Simulation summary

Calculations on the exchange of a solute Co atom with a neighboring W vacancy in W (space group No. 229) (2.74 Å jump with fractional vector 0.5, 0.5, 0.5) with DFT (PBEsol) (remark: not checked against measurements) yield a migration energy Em of 0.81 eV.